{"compound": "IrC", "space_group": "P6_3/mmc, No. 194", "method": "PBEsol", "softest optical mode frequency at q = 0 (negative if unstable) [cm-1]": -885.8}